crystal, symmetry, case, functional, conduction band minimum below the vacuum level [eV]
chalcopyrite CuAlS2, I-42d, "(110) surface, 3.8 Å film", GGA-PBE, 3.32